| Compound | Symmetry | Case | Theory | Remark | Result | experiment |
|---|---|---|---|---|---|---|
| NaPCO | R3m | - | LDA | - | hole mass (harmonic mean over directions) 1.096 m_e | - |
| zinc-blende AlAs | F-43m | +1.6% biaxial strain in the (111) plane, other dimensions held | GGA-PBEsol | - | hole mass (harmonic mean over directions) 0.216 m_e; energy relative to the unstrained cell 6.227 meV/atom; mean in-plane stress, positive in tension 2.667 GPa | - |
| ZnSiN2 (zinc silicon nitride) | R3m, no. 160 | - | vdW-DF | - | hole mass (harmonic mean over directions) 0.573 m_e; shear modulus (Hill average) 85.76 GPa; Young's modulus (Hill average) 216.5 GPa; elastic constant C11 294.8 GPa; elastic constant C12 99.73 GPa | - |
| InScN2 | R-3m, no. 166 | strained +1.8% in shear between [0001] and [1-100] | GGA-PBEsol | - | hole mass (harmonic mean over directions) 0.400 m_e; shear modulus (Hill average) 110.0 GPa; Young's modulus (Hill average) 278.1 GPa; energy relative to the unstrained cell 1.013 meV/atom; shear stress 1.524 GPa | - |
| Cs2Sb2Al2O7 | P-3m1 | - | GGA-PBEsol | doubtful | hole mass (harmonic mean over directions) 5.681 m_e | - |
| ScAlN2 | R-3m | -1.6% biaxial strain in the (0001) plane | LDA | - | hole mass (harmonic mean over directions) 0.487 m_e; energy relative to the unstrained cell 9.282 meV/atom; mean in-plane stress, positive in tension -10.10 GPa | - |
| RbICl2 (rubidium dichloroiodide) | R-3m, no. 166 | constrained to the CsICl2 lattice | TPSS | - | hole mass (harmonic mean over directions) 1.574 m_e | - |
| Ruddlesden-Popper Ba2SnO4 | I4/mmm | - | optB88-vdW | doubtful | hole mass (harmonic mean over directions) 1.383 m_e | - |
| spinel MgRh2O4 | Fd-3m | - | GGA-PBE | - | hole mass (harmonic mean over directions) 2.801 m_e | - |
| AlCaSiH | P3m1, no. 156 | - | GLLB-SC | - | hole mass (harmonic mean over directions) 0.385 m_e | - |
| GaBPSb | P3m1, no. 156 | under biaxial strain of +3% in the (0001) plane, other dimensions fixed | PBEsol+D3(BJ) | - | hole mass (harmonic mean over directions) 0.212 m_e | - |
| cubic perovskite potassium magnesium hydride | - | -0.75% uniaxial strain parallel to [111] | GGA-PBE | - | hole mass (harmonic mean over directions) 0.695 m_e | - |
| rock-salt potassium fluoride | - | - | GGA-PBE | doubtful | hole mass (harmonic mean over directions) 2.975 m_e | - |
| CdCa3O4 | Pm-3m, no. 221 | - | GGA-PBEsol | doubtful | hole mass (harmonic mean over directions) 0.832 m_e | - |
| AlGa2P2As | I-4m2 | - | GGA-PBEsol | - | hole mass (harmonic mean over directions) 0.211 m_e; shear modulus (Hill average) 47.21 GPa; Young's modulus (Hill average) 118.4 GPa; elastic constant C11 152.7 GPa; elastic constant C12 30.30 GPa | - |
| GaBNP | P3m1, no. 156 | +1.5% (0001) biaxial strain | r²SCAN | - | hole mass (harmonic mean over directions) 0.381 m_e; energy relative to the unstrained cell 7.104 meV/atom; mean in-plane stress, positive in tension 6.146 GPa | - |
| LiKTe | P4/nmm, no. 129 | under 1 GPa | vdW-DF-C09 | doubtful | hole mass (harmonic mean over directions) 0.613 m_e | - |
| cubic diamond (carbon) | - | -1% (001) biaxial strain | GGA-PBEsol | - | hole mass (harmonic mean over directions) 0.336 m_e; energy relative to the unstrained cell 4.342 meV/atom; mean in-plane stress, positive in tension -12.17 GPa | C (diamond, Fd-3m): hole mass 1.1 m_e (single crystal, effective mass from Hall data, natural p-type, Hall measurements) |
| CaCN2 (calcium cyanamide) | R-3m, no. 166 | - | TPSS | - | hole mass (harmonic mean over directions) 0.875 m_e | - |
| Mg3STe2 | I-4m2, no. 119 | - | GLLB-SC | - | hole mass (harmonic mean over directions) 0.576 m_e | - |
| cubic K3Bi | Fm-3m | on the lattice of K3Sb | PBEsol+D3(BJ) | - | hole mass (harmonic mean over directions) 0.206 m_e | - |
| zinc-blende boron nitride | - | +1% (111) biaxial strain | RPBE | - | hole mass (harmonic mean over directions) 0.522 m_e | - |
| Al2GaP2Sb | I-4m2, no. 119 | constrained to the GaAl2P2As lattice | rSCAN | doubtful | hole mass (harmonic mean over directions) 0.265 m_e | - |
| B2NP | P-4m2, no. 115 | - | r²SCAN | - | hole mass (harmonic mean over directions) 0.310 m_e | - |